Simulation summary

formula & space group & case & functional & remark & result \\
\hline
Cd2Hg2SSe3 & R3m & P substituting for Se (next to 3 Cd and 1 Hg), 1 in 12 & r2SCAN & - & substitution energy 1.9 eV \\
La$_2$Ni$_4$GaSi$_3$ & P-4m2, No. 115 & neutral lanthanum on the nickel site ($\mathrm{La_{Ni}}$) (site 3 of 3), 30-atom supercell, elemental reference states & HSE06 & doubtful: it includes the strain energy of another functional's geometry & defect formation enthalpy ΔH$_f$ 2.7 eV \\
MgFeC$_2$O$_6$ & R-3, No. 148 & cadmium on the iron site ($\mathrm{Cd_{Fe}}$), 1 of 4 replaced & AM05 & - & electronic density of states near the Fermi level (within about 0.4 eV) 0.301 states/eV per atom; spin polarisation of the electronic states near the Fermi level -100 %; cell spin magnetic moment 12 Bohr magnetons; highest spin moment of any atom 3.594 Bohr magnetons \\
LaGa$_2$Si$_2$ & P-3m1, No. 164 & arsenic on the silicon site ($\mathrm{As_{Si}}$), 1 of 18 replaced & r2SCAN & - & a-axis length 4.308 angstrom; cell length c 6.808 angstrom; mean dopant-site bond length (CN = 4) 2.631 angstrom; change in average atomic volume 0.394 % \\